Simulation summary

Task: estimate the r²SCAN result for NiPtPd8Bi2 (C2/m).
Answer: mean atomic volume 16 Å^3/atom

Task: estimate the HSE06 result for hexagonal BaGeP (P-6m2).
Answer: bulk modulus K 45 GPa

Q: What does HSE06 give for orthorhombic Ag3P (Pmmn)?
A: The mean atomic volume is 17 Å^3/atom.

Task: estimate the PBEsol result for rhombohedral CsNa2RhCl6 (R-3) (remark: doubtful).
Answer: hole effective mass mh* harmonically averaged over directions 3.782 m_0

Task: estimate the r²SCAN+D3(BJ) result for monoclinic Al2S3 (C2/m) (-1% (001) biaxial strain).
Answer: lowest zone-center optical phonon frequency (negative if imaginary) 71.49 cm-1

Task: estimate the MS2 result for anduoite (RuAs2) ([001] axis strained uniaxially by +3%).
Answer: calculated minimum direct energy gap 0.932 eV

Q: What does PBEsol give for hexagonal KAuI2 (P6_3/mmc) (remark: without LO-TO splitting)?
A: The ω_max(Γ) is 212 cm-1.

Q: What does PBEsol give for Sn7S2Se2Te3 (C2/m)?
A: The lowest zone-center optical phonon frequency (negative if imaginary) is -26.64 cm-1.